| Crystal | Space group | Method | Result |
|---|---|---|---|
| Co4 Ni3 Pd3 | P3m1, #156 | DFT-PBEsol | density of states within about 0.4 eV of the Fermi energy 1.152 states/eV per atom; spin polarization near the Fermi level -63.58 %; maximum local spin moment 1.883 μB |
| Ca3Mg3Ni4O12 | Cmmm | SevenNet-l3i5 (machine-learned potential) | highest phonon frequency at q = 0 for the cell used in the calculation 619.8 1/cm |